Calculated properties

Within r²SCAN+rVV10, the reaction O-H* + SiMe2(tBu)(NMe2) → O-SiMe2(tBu)* + HNMe2 (SiMe2(tBu)(NMe2) = (tert-butyl)(dimethylamino)dimethylsilane) on SiOCH model surface of methylated a-SiO$_{2}$ (2.8 Si-CH$_{3}$/nm², 1.4 OH/nm²) (lateral cell area: 1.45 nm²) (remark: one patch of a glass that a learned potential made; the slab may have a lower form) is found to have a length of the new Si-O bond in the product of 1.66 Å.